{"formula": "Si(100)-(2×1)-H (one per dimer atom) with 3.4 F per nm² in place of H", "case": "one impact of a neutral 25 eV Ar atom, incident along the normal, on a line that passes 1.44 Å from F 1.5 Å above the top and 1.75 Å from Si at the top, slab at 0 K, at the moment of the greatest force on the projectile", "xc": "r2SCAN+rVV10 on r2SCAN geometries", "remark": "not checked against measurements; one trajectory, not a mean", "potential energy (relative to the slab at rest and the projectile far away) [eV]": 8.58}
{"formula": "clean β-Si₃N₄ (0001) surface after reconstruction", "case": "one impact of a neutral 50 eV Ar atom, incident along the normal, on a line that passes 0.67 Å from N 0.5 Å below the top and 1.64 Å from Si 0.9 Å below the top, slab at 0 K, at the moment of the greatest force on the projectile", "xc": "RPBE on r2SCAN geometries", "remark": "not checked against measurements; one trajectory, not a mean", "potential energy (relative to the slab at rest and the projectile far away) [eV]": 9.89}